Task: estimate the r²SCAN+rVV10 result for CsKS3 in #36.
Answer: formation energy from the elements -1.00 eV/atom

Task: estimate the r2SCAN result for Y2ZnS4 in #227.
Answer: formation energy from the elements -1.94 eV/atom

Q: What does r²SCAN+rVV10 give for Pt2B2Xe in #139 (spin polarization neglected)?
A: The formation energy from the elements is 0.34 eV/atom.

Task: estimate the r²SCAN+rVV10 result for Hg2CdCl6 in #162.
Answer: formation energy from the elements -1.02 eV/atom

Task: estimate the r²SCAN+rVV10 result for WOSe2 in #127.
Answer: formation energy from the elements -0.91 eV/atom

Q: What does r2SCAN give for CaPd6Sn in #225?
A: The formation energy from the elements is -0.53 eV/atom.

Q: What does r²SCAN+rVV10 give for Zn3ScAlO6 in #160?
A: The formation energy from the elements is -2.55 eV/atom.

Q: What does r2SCAN give for CeNi2Ge2 in I4/mmm?
A: The formation energy from the elements is -0.69 eV/atom.

Q: What does r2SCAN give for Li3AuTe2 in Ibam?
A: The formation energy from the elements is -0.82 eV/atom.

Q: What does r2SCAN give for Nd3CuAl5 in #74?
A: The formation energy from the elements is -0.50 eV/atom.

Q: What does PBE give for Y3In5 in Cmcm?
A: The formation energy from the elements is -0.50 eV/atom.

Task: estimate the r2SCAN result for LaRh3 in #166.
Answer: formation energy from the elements -0.55 eV/atom

Task: estimate the r²SCAN+rVV10 result for KBaSrPt in P3m1.
Answer: formation energy from the elements -0.47 eV/atom

Q: What does r2SCAN give for ZrGeP in #129?
A: The formation energy from the elements is -0.85 eV/atom.

Task: estimate the r2SCAN result for Na4Ru(NO2)6·H2O in #15.
Answer: formation energy from the elements -0.87 eV/atom

Q: What does r²SCAN+rVV10 give for cubic perovskite YPd3B?
A: The formation energy from the elements is -0.62 eV/atom.

Task: estimate the r2SCAN result for Dy5Pd2In in #123.
Answer: formation energy from the elements -0.61 eV/atom

Task: estimate the r2SCAN result for Na8O3(O2) in Cmmm.
Answer: formation energy from the elements -1.27 eV/atom

Task: estimate the r2SCAN result for Mo5SiSb2 in #140.
Answer: formation energy from the elements 0.09 eV/atom

Q: What does r²SCAN+rVV10 give for Li4Re4O7SeF16 in Pm?
A: The formation energy from the elements is -2.37 eV/atom.

Q: What does r2SCAN give for In6WO12 in R-3?
A: The formation energy from the elements is -1.94 eV/atom.

Task: estimate the r²SCAN+rVV10 result for CuAlS2 in #26.
Answer: formation energy from the elements -0.96 eV/atom

Task: estimate the r2SCAN result for glaserite-type K3NaCr2O8.
Answer: formation energy from the elements -2.14 eV/atom

Task: estimate the r2SCAN result for Sr2Ir5B4 in #69.
Answer: formation energy from the elements -0.65 eV/atom

Task: estimate the r2SCAN result for Li3SiBO5 in Pna21.
Answer: formation energy from the elements -2.63 eV/atom

Task: estimate the r²SCAN+rVV10 result for GaZrSe in #62.
Answer: formation energy from the elements -0.92 eV/atom

Q: What does r2SCAN give for NaSbF6 in #148?
A: The formation energy from the elements is -2.73 eV/atom.
In experiments on NaSbF6 (Fm-3m), the formation enthalpy is -2060 kJ/mol (298 K).

Q: What does PBE give for BaCu2Ga in #166?
A: The formation energy from the elements is -0.23 eV/atom.

Task: estimate the r2SCAN result for ThRhP in #109.
Answer: formation energy from the elements -1.44 eV/atom

Q: What does r²SCAN+rVV10 give for LaGeCl in R-3m?
A: The formation energy from the elements is -1.69 eV/atom.

Q: What does r²SCAN+rVV10 give for ThTeS in #198?
A: The formation energy from the elements is -1.83 eV/atom.

Q: What does r²SCAN+rVV10 give for nantokite (CuCl)?
A: The formation energy from the elements is -0.58 eV/atom.
In experiments on it, the formation enthalpy is -137.2 kJ/mol.